Mo₆PbS₈ Chevrel phase
functional: LDA
remark: doubtful
density of states within about 0.4 eV of the Fermi level: 0.472 states/eV per atom